{"formula": "In₂AlPSb₂(100) slab", "sg": "No. 119", "case": "6.6 Å thick", "xc": "r²SCAN", "surface energy [J/m2]": 0.60}